Calculated properties

At the HSE06 level, the vacancy-vacancy pair (VMg–VO) in rock-salt MgO (charge +1, spin 1/2, about C4v symmetry, nucleus: Mg with 6 O at 2.06 to 2.15 Å, 2.15 Å from the atom with the most spin, mean of 4 alike) shows a ²⁵Mg quadrupolar coupling constant C_Q of 3.35 MHz, an asymmetry parameter η of 0.25, a local spin population from Voronoi analysis of -0.005 electrons, a s-projected spin magnetization within the atom's PAW sphere of -0.001 electrons, a net p-electron spin within the atom's projector augmented-wave sphere of -0.001 electrons and a N_d↑ − N_d↓ in the atom's PAW sphere of -0.001 electrons.